First-principles data

Task: estimate the B3LYP-D4/C-PCM result for the second intermediate along the reaction coordinate for Ge–Si cleavage by HF2⁻ in water (SiGe modeled as a Ge(OH)2F-SiH3 cluster) (3 further explicit waters, etchant at 1 mol/L, associative path; at this point: adduct).
Answer: interatomic distance r(Ge-Si) for the bond to the departing group 2.404 Å

Task: estimate the DFT (r2SCAN) result for a free-standing 1.76 nm thick (001) film of tantalum arsenide (I4_1md) (non-symmetric slab, 12 layers of atoms with tantalum topmost, at 300 K, current parallel to the less resistive <100> axis in the film plane) (remark: not checked against measurements; magnetic here, unlike the bulk, perhaps spuriously).
Answer: G_ball/W (ΔEF = -0.2 eV) 7.83 G₀/nm, G_ball/W (ΔEF = -0.1 eV) 6.44 G₀/nm, G_ball/W (ΔEF = +0.1 eV) 5.04 G₀/nm and G_ball/W (ΔEF = +0.2 eV) 4.68 G₀/nm

Q: What does ωB97X-D3(BJ) give for gaseous MoF2(NH2)⁻ (triplet, anion of: amidodifluoromolybdenum) (remark: a ground state's spin is unsure)?
A: The Mo–F distance (center to ligand) is 1.920 Å, the interatomic distance d(Mo-N) is 1.948 Å, the F–Mo–F interatomic angle is 120 deg and the bond angle ∠(F–Mo–N) is 120 deg.

Task: estimate the transition-state theory on rev-vdW-DF2//r2SCAN+rVV10 result for the reaction As (second layer) + Ge (top layer) → As (top layer) + Ge (second layer) (direct exchange between the top two layers; the two bonded atoms swap places directly, with no adatom or vacancy to help) on 2×1 reconstruction of the clean Ge(001) surface (surface cell area 2.56 nm²) (remark: not checked against measurements).
Answer: log k (base 10, s⁻¹), 300 °C 4.1, log k (base 10, s⁻¹), 400 °C 5.5 and log k (base 10, s⁻¹), 500 °C 6.5

Q: What does r2SCAN+rVV10 give for the etch step (*O)2Si(OH)2 + HCOOH(g) → (*O)Si(OCHO)(OH)2 + *OH (HCOOH breaking the Si-O back bond) on α-quartz SiO2(0001) with 9.7 geminal silanols per nm² (1.44 nm² cell) (remark: not checked against measurements)?
A: The adsorption energy ΔE_ads of the unreacted species (more negative = more strongly bound) is -0.61 eV, the ΔE_rxn from isolated reactants to product is 1.02 eV and the product energy relative to the separated reactants at the best site found is 0.17 eV.

Q: What does rev-vdW-DF2 give for Ta(CH3)2(NH)Cl2(ads) → Ta(CH3)(NH)Cl2(ads) + CH3(ads) on ε-TaN(10-11) (N termination) (remark: a reactant or product has no intact minimum)?
A: The Ta-C bond length in the transition state (breaking bond) is 2.76 Å, the modulus of the imaginary harmonic frequency of the transition structure on a rigid slab is 498 cm-1 and the q_Bader(ads) at the TS is -1.09 e.

Q: What does r2SCAN + harmonic transition-state theory give for a regular In-O bond near the interface of amorphous SiO2 on amorphous InGaZnO4 (1.8 Å into the amorphous InGaZnO4 from interface 1, total charge 0, reaction: among the atoms of In-O + HF, a step that breaks In-O, In-O, Zn-O, Zn-F, Zn-O and O-H and forms In-O, In-F, Zn-O, Zn-O and O-H) (remark: one path at one site in one model; a more direct path may be much lower; may include a change elsewhere in the stack; only H's modes are counted; no tunnelling; not checked against measurements)?
A: The hydrogen/deuterium rate ratio of the forward reaction at 125 °C is 1.6, the hydrogen/deuterium rate ratio of the forward reaction at 400 °C is 1.4, the reverse H/D kinetic isotope effect at 125 °C is 1.7 and the reverse H/D kinetic isotope effect at 400 °C is 1.5.

Task: estimate the PW6B95-D3(BJ)//ωB97X-D3(BJ) result for the homogeneous gas-phase protolytic reaction between SiBr4 and HCl producing SiBr3Cl and HBr (remark: the same calculation in ωB97M-V missed its lab check on activation energies).
Answer: activation enthalpy at 298 K relative to the separated reactants on the singlet surface 155.7 kJ mol⁻¹

Q: What does r2SCAN ΔSCF give for silicon at the indium position adjacent to a vacancy on the indium sublattice (SiIn–VIn) in bixbyite indium sesquioxide (Ia-3) (charge -2, on the In site with 6 O at 2.18 Å and the In site with 6 O at 2.13 to 2.23 Å, atom: In with 6 O at 2.07 to 2.41 Å, 3.3 Å from the defect) (remark: such values missed their lab check, which had only other elements)?
A: The In 3d core-level shift relative to the same site in the perfect crystal is -0.72 eV, the In 3d XPS chemical shift vs. the mean of all indium sites in the defect-free crystal is -0.71 eV, the initial-state contribution to the In 3d core-level shift relative to the same site in the perfect crystal is -0.74 eV and the ΔEB(In 3d) due to final-state effects (vs. the same site in the pristine host) is 0.02 eV.

Q: What does r2SCAN+rVV10 give for atomic F adsorbed on bare monoclinic ZrO2(001) (coverage 0.93 per nm²) (remark: the surface is metastable, as it has a lower form; a bond of the surface opens)?
A: The shortest F(adsorbate)-Zr(surface) bond length is 2.03 Å.

Q: What does HSE06 ΔSCF on r2SCAN+rVV10 geometries give for a Cl atom (in CH3Cl2Si; bonded to Si; one of 2 alike) of reacted SiMeCl3 (split into CH3Cl2Si (on O) and Cl (with no bond to the surface)) on amorphous Al2O3 with 7.2 OH per nm² (coverage 0.90 per nm²) (remark: its lab check passed, but had no case like this; one small patch, and a learned potential made the glass; the surface is metastable, as it has a lower form; other products may be lower)?
A: The Cl 2p3/2 core-level binding energy (CLBE, from the surface's pre-adsorption vacuum level, aligned to one measured peak) is 205.05 eV.

Task: estimate the rev-vdW-DF2 result for CHCH2OH* → CCH2OH* + H* on Ru(0001).
Answer: C-H bond length in the transition state (breaking bond) 1.53 Å, modulus of the imaginary harmonic frequency of the transition structure on a rigid slab 706 cm-1, q_Bader(ads) at the TS -0.47 e and zero-point energy correction to the forward activation energy -0.11 eV

Q: What does LAK + Landauer transport give for C at the Σ11 (113)[1-10] symmetric tilt grain boundary in fcc Rh (interstitial solute, areal density 8.35 nm⁻²) (remark: the same calculation in r2SCAN missed its lab check on pure metals' clean boundaries)?
A: The RA_doped − RA_clean is 0.241 fΩ m², the area-normalized resistance is 0.427 fΩ m², the 1 − T̄ (T̄ = mean electron transmission probability) is 50.4 % and the Landauer G/A is 1.182 ×10¹⁵ S/m².

Task: estimate the transition-state theory on r2SCAN+rVV10 result for the reaction HfCp(NMe2)3 → C11H22HfN3* + H* (by C-H scission; HfCp(NMe2)3 = (cyclopentadienyl)tris(dimethylamido)hafnium) at a full inhibitor layer of CF3COOH (bound by CF3COOH → C2O2F3* + ½ H2; 6.1 per nm²), less one molecule per cell, on clean copper (111) surface (in-plane cell area 1.48 nm², pressure of the gas 10 Pa) (remark: not checked against measurements; an unconfirmed saddle; the adsorbed precursor is ionized, so this holds only at about one per cell; the inhibitors move aside, over an unknown barrier; with estimated vibrations).
Answer: Arrhenius activation energy of the reaction from the adsorbed state at 250 °C 0.70 eV, log10(ν / s⁻¹) of the reaction out of the adsorbed state at 250 °C 12.7 and log k (base 10, k in s⁻¹) for the surface reaction from the adsorbed state at 250 °C 6.0

Q: What does PBEsol + non-self-consistent spin-orbit coupling on rescaled r2SCAN geometries give for a free-standing 0.75 nm thick (100) film of AlIr (Pm-3m) (5 atomic planes, both outermost planes Al, [011] transport at 300 K) (remark: not checked against measurements; run without spin, though it may be magnetic)?
A: The G_ball/W (ΔEF = -0.2 eV) is 3.85 G₀/nm, the G_ball/W (ΔEF = -0.1 eV) is 4.62 G₀/nm, the G_ball/W (ΔEF = +0.1 eV) is 6.95 G₀/nm and the G_ball/W (ΔEF = +0.2 eV) is 7.26 G₀/nm.

Q: What does PBE0-D3(BJ)//ωB97X-D3(BJ) give for the gas-phase dissociative ionization e⁻ + Si(OMe)2(OEt) → Si(OMe)2⁺ + OEt + 2 e⁻ (remark: not checked against measurements; a structure keeps a stray imaginary mode)?
A: The thermochemical onset at 0 K is 11.16 eV.

Q: What does scalar-relativistic PBE0 give for a neutral S atom interacting with a neutral Cr atom in vacuum (lowest unrestricted SCF solution located) (remark: unlike r2SCAN's)?
A: The number of unpaired electrons (nα − nβ) at r = 0.4 Å is 0.00, the number of unpaired electrons (nα − nβ) at r = 1 Å is 4 and the number of unpaired electrons (nα − nβ) at r = 1.4 Å is 2.

Task: estimate the B3LYP-D4/C-PCM with no outer waters result for aqueous [TaF4(OH)2]⁻ (octahedral, singlet).
Answer: minimum tantalum-to-fluorine bond distance 1.951 Å, greatest distance from Ta to a bonded F atom 1.966 Å and Ta–OH bond length 1.937 Å

Q: What does ωB97M-V//ωB97X-D3(BJ) give for gaseous GeHI3 (name: triiodogermane)?
A: The energy change of the cation on relaxation from the neutral geometry (with rearrangement) is -0.53 eV and the anion relaxation energy (E_relaxed − E_neutral geometry) is -1.00 eV.

Task: estimate the r2SCAN molecular dynamics result for one impact of a neutral 25 eV Ar atom on chlorinated monoclinic HfO2(-111), with 2.3 terminal Cl and 6.9 bridging Cl per nm² (incident along the normal, aimed at a point 0.1 Å from the highest atom, which is Cl, on a line that passes 0.07 Å from Cl 2.1 Å above the top and 0.70 Å from Hf 0.2 Å below the top, slab at 0 K) (remark: one trajectory, not a mean).
Answer: final kinetic energy of the remaining atoms after 334 fs 7.28 eV, change in potential energy ΔU at the end of the trajectory, t = 334 fs 11.05 eV and heat carried away to the surrounding material via damping during the entire 334 fs simulation 6.58 eV

Task: estimate the PBEsol on r2SCAN geometries result for interstitially incorporated Al in amorphous SrTiO3 (q = +3 e, Fermi level in mid-gap, arithmetic mean over the global-minimum sites of the cells) (remark: not checked against measurements; a learned potential made the glass).
Answer: solution energy with bulk aluminum as the reference state -3.84 eV and solution energy (atomic Al reference) -7.64 eV

Q: What does transition-state theory on ωB97M-V//r2SCAN+rVV10 give for aniline adsorbed on β-phase Si3N4 (0001) facet with areal densities [Cl] = 6.0 nm⁻² and [NH] = 6.0 nm⁻² (1.50 nm² surface unit cell) (remark: not checked against measurements)?
A: The lg(k_des/s⁻¹), molecular desorption, T = 150 °C is 12.2 and the lg(k_des/s⁻¹), molecular desorption, T = 250 °C is 13.0.

Task: estimate the DFT (r2SCAN) result for an O atom (bonded to 2 In and 1 Ga; 3.30 Å from the defect) at an O vacancy (charge 0; the missing O was bonded to 4 In; nearest metals In at 1.7 Å, In at 1.9 Å, In at 2.4 Å, In at 2.7 Å and In at 3.6 Å) in amorphous oxide with a metal composition of In:Ga:Zn = 2:1:1 (remark: not checked against measurements; a learned potential made the glass; with the core hole its sign may differ).
Answer: initial-state O 1s binding energy relative to the average for oxygen in the defect-free film -0.13 eV and defect-induced initial-state shift in the O 1s binding energy of the same atom -0.12 eV

Task: estimate the r2SCAN+rVV10 on rescaled r2SCAN geometries result for interstitial hydrogen (H_i) diffusion in niobium mononitride (P-6m2) (remark: not checked against measurements).
Answer: activation barrier for 3D migration neglecting zero-point vibrational energy 2.25 eV and migration energy Em for three-dimensional diffusion including r2SCAN ZPE 2.26 eV